When Fe₂O₅Ti (space group Cmc2₁, no. 36) is calculated with r2SCAN+U (remark: without LO-TO splitting), the highest zone-center phonon frequency is 752 cm⁻¹. We ran r²SCAN on H₁₆N₄NbO₁₂W₃ (space group I4̄m2, no. 119) and found that its least plasma energy over polarisations is 4.46 eV, its ratio of the second-greatest to the greatest of the three principal plasma energies is 0.94, its share of sunlight that a flat surface absorbs is 41 %, its transmittance of daylight through a film 10 nm thick is 97 %, its plasmonic quality −ε1/ε2 at 633 nm is 2.02 and its reflectance at 633 nm is 63 %.